PBEsol ΔSCF on r²SCAN+rVV10 geometries gives an N atom (in C12H29N3Ta; bonded to 2 C and Ta, and to Ti of the surface) of the adsorbed product of the step Ta(NtBu)(NEt2)3 → Ta(NtBu)(NEt2)2* + NEt2* on pristine TiN(100) (coverage 0.86 per nm²) (remark: its lab check passed, but had no case like this; the product may have lower forms; the hole is probably overscreened in this small cell) a N 1s core-level binding energy relative to EF (calibrated against one experimental peak) of 399.26 eV and an EB(N 1s) − EB(substrate N 1s) of 1.82 eV.
r²SCAN ΔSCF on r²SCAN+rVV10 geometries predicts that an N atom (bonded to 2 C and Hf, and to Si of the surface; one of 2 alike) of intact adsorbed HfCp(NMe2)3 on bare β-Si3N4(0001) (coverage 0.67 per nm²) (remark: its lab check passed, but had no case like this; the surface is metastable, as it has a lower form; partly dissociated, with a bond stretched by over 18%; at best metastable, as a reacted form is lower) has a N 1s core-level binding energy (CLBE, from the surface's pre-adsorption vacuum level, aligned to one measured peak) of 404.77 eV, an EB(N 1s) − EB(substrate N 1s) of 2.13 eV, an initial-state contribution to the substrate-referenced nitrogen 1s binding-energy shift of 1.93 eV and a screening component of the substrate-referenced nitrogen 1s binding-energy shift of 0.20 eV.
RPBE ΔSCF on r²SCAN+rVV10 geometries predicts that an N atom (bonded to H and 2 C, and to Ir of the surface; donating an H bond to O) of intact adsorbed HNEt2 on Ir(111) slab with a p(2×2) array of O adatoms in threefold fcc positions (¼ monolayer) (coverage 0.98 per nm²) (remark: its lab check passed, but had no case like this) has a N 1s core-level binding energy relative to EF (calibrated against one experimental peak) of 399.40 eV.
PBEsol ΔSCF on r²SCAN+rVV10 geometries predicts that an N atom (in C9H17N2Zr; bonded to 2 C and Zr) of reacted ZrCp(NMe2)3 (split into C9H17N2Zr (on Si and Ti) and C2H6N (on Ti)) on TiSi2(001) (Strukturbericht C54, clean surface) (coverage 0.64 per nm²) (remark: its lab check passed, but had no case like this; the thin slab distorts; the surface is metastable, as it has a lower form; other products may be lower) has a N 1s core-level binding energy relative to EF (calibrated against one experimental peak) of 398.03 eV.
PBEsol ΔSCF on r²SCAN+rVV10 geometries predicts that an N atom (bonded to 2 C, and to In of the surface) of intact adsorbed pyridine on bare bixbyite In2O3(111) (coverage 0.56 per nm²) has a N 1s core-level binding energy (CLBE, from the surface's pre-adsorption vacuum level, aligned to one measured peak) of 405.11 eV.
PBEsol ΔSCF on r²SCAN+rVV10 geometries predicts that an N atom (bonded to 2 C and Mo, and to Ru of the surface) of intact adsorbed Mo(NtBu)2(NMe2)2 on bare Ru(0001) (coverage 0.63 per nm²) (remark: its lab check passed, but had no case like this; partly dissociated, with a bond stretched by over 18%) has a N 1s core-level binding energy relative to EF (calibrated against one experimental peak) of 398.11 eV.
HSE06 ΔSCF on r²SCAN+rVV10 geometries predicts that an N atom (in a molecule with no bond to the surface; bonded to 3 C; accepting an H bond from O) of intact adsorbed NEt3 on Si(100)-(2×1), with one OH and one H on each dimer, and every OH on the same side of the row (coverage 0.85 per nm²) (remark: the surface is metastable, as it has a lower form) has a N 1s core-level binding energy (CLBE, from the surface's pre-adsorption vacuum level, aligned to one measured peak) of 404.18 eV.
r²SCAN ΔSCF on r²SCAN+rVV10 geometries predicts that an N atom (in C4H12NSi; bonded to 2 C and Si, and to Ta of the surface) of reacted SiMe2(NMe2)2 (split into C4H12NSi (on Ta) and C2H6N (on Ta)) on bare θ-TaN(0001), ending in Ta (coverage 1.12 per nm²) (remark: its lab check passed, but had no case like this; the surface is metastable, as it has a lower form; other products may be lower) has a N 1s core-level binding energy relative to EF (calibrated against one experimental peak) of 399.04 eV, an EB(N 1s) − EB(substrate N 1s) of 1.14 eV, an initial-state contribution to the substrate-referenced nitrogen 1s binding-energy shift of 0.36 eV and a screening component of the substrate-referenced nitrogen 1s binding-energy shift of 0.78 eV.
HSE06 ΔSCF on r²SCAN+rVV10 geometries predicts that an N atom (in C8H24N4Ta; bonded to 2 C and Ta, and to Hf of the surface) of the adsorbed product of the step O-H* + Ta(NMe2)5 → O-Ta(NMe2)4* + HNMe2 on hydroxylated m-HfO2(-111) surface with terminal OH, bridging OH and H2O coverages of 2.3, 2.3 and 2.3 nm⁻² (coverage 0.76 per nm²) (remark: its lab check passed, but had no case like this; the product may have lower forms) has a N 1s core-level binding energy (CLBE, from the surface's pre-adsorption vacuum level, aligned to one measured peak) of 402.52 eV.
PBEsol ΔSCF on r²SCAN+rVV10 geometries predicts that a surface N atom (bonded to 3 Al, and to Si of the adsorbate; 0.2 Å above the adsorbate-free surface's top heavy atom) beside the adsorbed product of the step Si2Cl6 → SiCl3* + SiCl3* (SiCl3 = trichlorosilyl) on pristine AlN(10-10) (coverage 1.08 per nm²) (remark: its lab check passed, but had no case like this; the product may have lower forms) has a N 1s core-level binding energy (CLBE, from the surface's pre-adsorption vacuum level, aligned to one measured peak) of 402.80 eV and an EB(N 1s) − EB(substrate N 1s) of 1.45 eV.
HSE06 ΔSCF on r²SCAN+rVV10 geometries gives an N atom (in C2H8NSi; bonded to 2 C and Si) of reacted SiH3(NMe2) (split into C2H8NSi (on O) and H (on Si)) on dehydrated a-SiO2 (strained, exposed Si sites, 1.4 free OH nm⁻²) (coverage 0.69 per nm²) (remark: its lab check passed, but had no case like this; one small patch, and a learned potential made the glass; the surface is metastable, as it has a lower form; other products may be lower) a N 1s core-level binding energy (CLBE, from the surface's pre-adsorption vacuum level, aligned to one measured peak) of 404.35 eV.
HSE06 ΔSCF on r²SCAN+rVV10 geometries gives an N atom (bonded to 2 C and Ta) of intact adsorbed Ta(NtBu)(NEt2)3 on clean α-Al2O3(0001) slab (coverage 0.73 per nm²) (remark: its lab check passed, but had no case like this; partly dissociated, with a bond stretched by over 18%) a N 1s core-level binding energy (CLBE, from the surface's pre-adsorption vacuum level, aligned to one measured peak) of 403.27 eV.
PBEsol ΔSCF on r²SCAN+rVV10 geometries predicts that an N atom (in NH2; bonded to 2 H, and to 2 Ni of the surface) of the adsorbed product of the step NH3 → NH2* + H* (NH3 dissociates at a bond to H) on bare (111)-oriented nickel surface (coverage 1.20 per nm²) (remark: the product may have lower forms) has a N 1s core-level binding energy relative to EF (calibrated against one experimental peak) of 397.87 eV.
HSE06 ΔSCF on r²SCAN+rVV10 geometries gives an N atom (in C8H24N4Ta; bonded to 2 C and Ta; N-C 1.45 Å, N-Ta 1.95 Å) of the adsorbed product of the step Ge-H* + Ta(NMe2)5 → Ge-Ta(NMe2)4* + HNMe2 on H-terminated Ge(100)-(2×1) (one H per dimer atom) (coverage 0.78 per nm²) (remark: its lab check passed, but had no case like this; the product may have lower forms; less sure, as electrons probably drifted into a level that the hole pulls down) a N 1s core-level binding energy (CLBE, from the surface's pre-adsorption vacuum level, aligned to one measured peak) of 403.66 eV.
PBEsol ΔSCF on r²SCAN+rVV10 geometries predicts that an N atom (bonded to H, C and Si, and to Ga of the surface) of intact adsorbed SiH2(NHtBu)2 on amorphous InGaZnO4 with 6.9 OH per nm² (coverage 0.43 per nm²) (remark: its lab check passed, but had no case like this; one small patch, and a learned potential made the glass; the surface is metastable, as it has a lower form; a bond of the surface opens) has a N 1s core-level binding energy (CLBE, from the surface's pre-adsorption vacuum level, aligned to one measured peak) of 403.71 eV.
PBEsol ΔSCF on r²SCAN+rVV10 geometries gives an N atom (in C6H18HfN3; bonded to 2 C and Hf; one of 2 alike) of the adsorbed product of the step O-H* + Hf(NMe2)4 → O-Hf(NMe2)3* + HNMe2 on hydroxylated monoclinic ZrO2(001) surface (7.5 bridging OH/nm²) (coverage 0.93 per nm²) (remark: its lab check passed, but had no case like this; the product may have lower forms) a N 1s core-level binding energy (CLBE, from the surface's pre-adsorption vacuum level, aligned to one measured peak) of 402.45 eV.
HSE06 ΔSCF on r²SCAN+rVV10 geometries predicts that an N atom (in C6H18N3Ti; bonded to 2 C and Ti; one of 2 alike) of the adsorbed product of the step Ti(NMe2)4 → Ti(NMe2)3* + NMe2* on pristine InP(110) (coverage 0.68 per nm²) (remark: its lab check passed, but had no case like this; the product may have lower forms) has a N 1s core-level binding energy (CLBE, from the surface's pre-adsorption vacuum level, aligned to one measured peak) of 403.44 eV.
PBEsol ΔSCF on r²SCAN+rVV10 geometries predicts that an N atom (bonded to 2 C and Si) of intact adsorbed SiH(NMe2)3 on clean anatase TiO2(101) surface (coverage 0.86 per nm²) (remark: its lab check passed, but had no case like this; at best metastable, as a reacted form is lower) has a N 1s core-level binding energy (CLBE, from the surface's pre-adsorption vacuum level, aligned to one measured peak) of 404.47 eV.
r²SCAN ΔSCF predicts that an N atom (bonded to 4 Ti at 2.04 to 2.20 Å and 1 Hf at 2.30 Å; 2.1 Å from the defect's centre; in the electrode's outer plane against the amorphous HfO2) at a Ti vacancy (in the electrode's outer plane against the amorphous HfO2) in a stack of amorphous HfO2 and amorphous SiO2 between TiN(001) electrodes with 1.7 more O per nm² (remark: atoms' shifts narrowly missed their lab check; one small model of the interface; the stack has a lower, rebuilt form) has a Fermi-level-referenced N 1s binding energy (calibrated with one measured line) of 396.55 eV and a N 1s core-level shift (CLS) referenced to the mean binding energy within the electrode in the absence of the defect of -0.63 eV.
r²SCAN ΔSCF on r²SCAN+rVV10 geometries predicts that an N atom (in C6H18N3Ti; bonded to 2 C and Ti, and to Ga of the surface) of the adsorbed product of the step Ti(NMe2)4 → Ti(NMe2)3* + NMe2* on pristine GaAs(110) (coverage 0.74 per nm²) (remark: its lab check passed, but had no case like this; the product may have lower forms) has a N 1s core-level binding energy (CLBE, from the surface's pre-adsorption vacuum level, aligned to one measured peak) of 403.78 eV.
PBEsol ΔSCF on r²SCAN+rVV10 geometries gives an N atom (bonded to 2 C and Hf, and to Ga of the surface; N-C 1.47 to 1.48 Å, N-Hf 2.51 Å, N-surface Ga 1.94 Å; one of 2 alike) of intact adsorbed HfCp(NMe2)3 on bare (010)-oriented β-Ga2O3 surface (coverage 0.73 per nm²) (remark: its lab check passed, but had no case like this; the surface is metastable, as it has a lower form; partly dissociated, with a bond stretched by over 18%; a bond of the surface opens) a N 1s core-level binding energy (CLBE, from the surface's pre-adsorption vacuum level, aligned to one measured peak) of 404.57 eV.
LAK ΔSCF on r²SCAN geometries gives an added N atom (bonded to 3 Mo at 2.08 to 2.26 Å and 2 Hf at 2.20 to 2.24 Å; 1.4 Å outside the electrode's outer plane) at N on O's site (1.4 Å outside the electrode's outer plane) in a stack of Mo(110)-electrode/monoclinic HfO2(010)/Mo(110)-electrode structure (remark: atoms' shifts narrowly missed their lab check; one small model of the interface; the oxide's binding energies are probably too high) a Fermi-level-referenced N 1s binding energy (calibrated with one measured line) of 396.69 eV.
PBEsol ΔSCF on r²SCAN geometries gives an N atom (bonded to 6 Ta at 2.19 to 2.32 Å; 3.2 Å from the defect's centre; 2.2 Å into the electrode from the electrode's outer plane) at an N vacancy (4.4 Å into the electrode from the electrode's outer plane) in a stack of TaN(001)/a-SiO2/TaN(001) stack with 4.0 extra O atoms per nm² (remark: atoms' shifts narrowly missed their lab check; one small model of the interface) a Fermi-level-referenced N 1s binding energy (calibrated with one measured line) of 398.23 eV, a N 1s core-level shift (CLS) referenced to the mean binding energy within the electrode in the absence of the defect of -0.09 eV, an initial-state (IS) core-level shift ΔEIS of N 1s, with the mean binding energy inside the electrode of the defect-free system taken as zero of -0.14 eV and a final-state (FS) part of the nitrogen 1s photoemission shift from the average line inside the electrode before the defect is introduced of 0.05 eV.
RPBE ΔSCF on r²SCAN+rVV10 geometries gives an N atom (bonded to 2 C and Hf, and to Cu of the surface; one of 3 alike) of intact adsorbed HfCp(NMe2)3 on bare (100)-oriented copper surface (coverage 0.99 per nm²) (remark: its lab check passed, but had no case like this) a N 1s core-level binding energy relative to EF (calibrated against one experimental peak) of 398.78 eV.
RPBE ΔSCF on r²SCAN+rVV10 geometries gives an N atom (bonded to 2 C and Hf, and to Ni of the surface) of intact adsorbed Hf(NEtMe)4 on clean NiSi(010) surface (indexed in Pnma with b as the shortest axis) (coverage 0.44 per nm²) (remark: its lab check passed, but had no case like this; the thin slab distorts; the surface is metastable, as it has a lower form) a N 1s core-level binding energy relative to EF (calibrated against one experimental peak) of 398.74 eV.
r²SCAN ΔSCF on r²SCAN+rVV10 geometries predicts that an N atom (bonded to 2 H and C, and to Ta of the surface) of intact adsorbed aniline on amorphous Ta2O5 with a surface OH density of 4.7 nm⁻² (coverage 0.79 per nm²) (remark: its lab check passed, but had no case like this; one small patch, and a learned potential made the glass; the surface is metastable, as it has a lower form) has a N 1s core-level binding energy (CLBE, from the surface's pre-adsorption vacuum level, aligned to one measured peak) of 404.84 eV.
PBEsol ΔSCF on r²SCAN+rVV10 geometries gives an N atom (in C8H21N2Si; bonded to H, C and Si, and to Cu of the surface) of reacted SiH2(NHtBu)2 (split into C8H21N2Si (on Cu and O) and OH (with O from the slab, with no bond to the surface)) on pristine Cu2O(111) (coverage 0.81 per nm²) (remark: its lab check passed, but had no case like this; another termination may be more stable; the surface is metastable, as it has a lower form; includes a rearrangement of the slab; other products may be lower) a N 1s core-level binding energy (CLBE, from the surface's pre-adsorption vacuum level, aligned to one measured peak) of 404.59 eV.
HSE06 ΔSCF on r²SCAN+rVV10 geometries predicts that an N atom (in C4H12NSi; bonded to 2 C and Si) of the adsorbed product of the step O-H* + SiH2(NEt2)2 → O-SiH2(NEt2)* + HNEt2 on hydroxylated wurtzite ZnO(10-10), with 3.0 terminal OH, 3.0 bridging OH and 3.0 H2O per nm² (coverage 0.75 per nm²) (remark: its lab check passed, but had no case like this; the product may have lower forms) has a N 1s core-level binding energy (CLBE, from the surface's pre-adsorption vacuum level, aligned to one measured peak) of 402.81 eV.
PBEsol ΔSCF on r²SCAN+rVV10 geometries predicts that an N atom (in H6NSi2; bonded to 2 Si, and to Si of the surface) of reacted trisilylamine (split into SiH3 (on Ge) and H6NSi2 (on Si)) on bare Si0.5Ge0.5(100), with buckled dimers (p(2×2)) (coverage 0.82 per nm²) (remark: its lab check passed, but had no case like this; one random arrangement of the alloy; other products may be lower) has a N 1s core-level binding energy (CLBE, from the surface's pre-adsorption vacuum level, aligned to one measured peak) of 402.42 eV.
r²SCAN ΔSCF on r²SCAN+rVV10 geometries gives an N atom (bonded to 2 C and Hf, and to Si of the surface; one of 3 alike) of intact adsorbed Hf(NMe2)4 on bare 4H-SiC(11-20) (coverage 0.93 per nm²) (remark: its lab check passed, but had no case like this; partly dissociated, with a bond stretched by over 18%) a N 1s core-level binding energy (CLBE, from the surface's pre-adsorption vacuum level, aligned to one measured peak) of 405.04 eV.
PBEsol ΔSCF on HSE06 geometries predicts that an added N atom (bonded to 1 Ga at 1.83 Å and 3 Zn at 1.99 to 2.05 Å; 1.9 Å into the amorphous InGaZn4O7 from the interface) at an O vacancy with 2 N in place of 2 O beside it (charge +6; 1.3 Å into the amorphous InGaZn4O7 from the interface) in a stack of non-crystalline HfO2 layer over a non-crystalline InGaZn4O7 underlayer (remark: atoms' shifts narrowly missed their lab check; one small model of the interface; includes a wider rearrangement of the stack; an unsure alignment; atoms move off their sites; the defect has rebonded away from its first site) has a N 1s BE vs. amorphous InGaZn4O7 VBM (calibrated to one measured line) of 396.09 eV.